Calculated properties

At the r2SCAN level, Er3NiAl3Ge2 in P-62m (remark: 4f moments left out) shows a magnetization M of 0.0 μB/atom. According to r2SCAN, LaZrO2 in P-4m2 (remark: the magnetic order is undecided) has a magnetization M of 0.1 μB/atom. At the r2SCAN+U level, Al2RuVO6 in R3 shows a magnetization M of 0.1 μB/atom. According to r2SCAN+U, Y3TiO6 in Pm has a ΔH_f of -3.7 eV per atom. According to r2SCAN, La2FeTiPN3(102) in P4/nmm has a surface energy σ of 1.2 J/m². At the HSE06 level, Be2TiO4 in C2/c shows a calculated energy gap of 4.3 eV. At the r2SCAN+DMFT at 600 K, paramagnetic level, Sr12Co5FeGa6As6O18 in C222 (double counting: following, bands: r2scan, kelvin: 600) shows a DMFT gap in the paramagnetic phase of 0.0 eV, a largest long-lived local moment along one axis in paramagnetic DMFT of 0.50 μ_B and a largest unscreened (instantaneous) local moment along one axis within DMFT of 2.04 μ_B. According to r2SCAN+rVV10, In2SnS5 in P-1 has a D_calc of 4.55 g/cm³ and an atomisation energy per atom of 3.66 eV per atom. At the r2SCAN+rVV10 level, Co2Al2S5 in I-4m2 shows a cell volume per atom of 17 Å^3/atom. According to r2SCANh, ZnAl2S4 in P21 has a calculated lowest direct bandgap of 4.34 eV, a D_calc of 2.36 g/cm³ and an energy relative to competing phases of 128 meV atom⁻¹. When ZnAl2S4 (wurtzite, P63mc) is measured, the density is 2.65 g/cm³. At the r2SCAN+rVV10 level, BaV2S5 in Pmmn shows a magnetization M of 0.0 μB/atom. At the PBEsol+DMFT at 600 K with a fixed double counting level, Sc2VCr2Ge4 in Pnma (double counting: fixed, bands: pbesol, kelvin: 600) shows a relative DMFT spectral weight of the magnetic ions at the poorer gap edge (taken as 0 for no gap or a gap set by a wide band) of 0.00 %.